Computed values

1. trigonal Zn2STe in P3m1, (11-20)-plane biaxial strain: +2.4%: r²SCAN (remark: without LO-TO splitting) top zone-centre optical mode 313 1/cm